Simulation summary

Calculations on Pt on Ge's site in diamond-cubic Ge [Fd-3m] (at the measured lattice, charge +1, spin 1/2, about C3v symmetry, nucleus: Ge with 1 Pt at 2.41 Å and 3 Ge at 2.44 to 2.48 Å, 2.41 Å from the atom with the most spin, mean of 3 alike) with r2SCAN on HSE06 geometries (remark: sensitive to the k-mesh; rough, as it's sensitive to the k-mesh; the isotropic part lacks core polarization) yield an isotropic ⁷³Ge hyperfine coupling a of -4.52 MHz and an axial ⁷³Ge hyperfine coupling b (A∥ = a + 2b) of -1.38 MHz.
With r2SCAN on HSE06 geometries, we obtain for N_O-N_O in alpha-quartz GeO2 (charge -1, spin 1/2, about C1 symmetry, nucleus: Ge with 3 O at 1.74 to 1.77 Å and 1 N at 1.81 Å, 1.81 Å from the atom with the most spin) (remark: this charge is never the stable one; the isotropic part lacks core polarization) an isotropic ⁷³Ge hyperfine coupling a of 20.9 MHz and an axial ⁷³Ge hyperfine coupling b (A∥ = a + 2b) of 0.58 MHz.